Simulation summary

Task: estimate the r2SCAN result for GeNiSiY (Cmcm).
Answer: atomic volume 16.8 A^3/atom

Task: estimate the PBEsol result for Co3Sr (R-3m).
Answer: net magnetization 0.97 μB per atom

Q: What does r2SCAN+SOC give for Ni9TiYZr (R3m)?
A: The atomic volume is 13.0 A^3/atom.

Q: What does rev-vdW-DF2 give for NbSn2Te8W (Pmm2)?
A: The enthalpy of formation is -0.07 eV per atom.

Task: estimate the r2SCAN result for O4PbW (P213) (same cell size and shape as WSnO4).
Answer: mean NN distance 1.880 Å and average nearest-neighbor distance at the 3-coordinate Pb site 2.348 Å

Q: What does PBEsol give for Au5Al3 (Cmmm)?
A: The enthalpy of formation is -0.30 eV per atom.

Task: estimate the PET-MAD-S 1.6 (machine-learned potential) result for AgF6Pt (R-3).
Answer: atomic volume 13.7 A^3/atom

Task: estimate the HSEsol result for a sheet of C3NH5Br.
Answer: conduction band minimum below the vacuum level 2.17 eV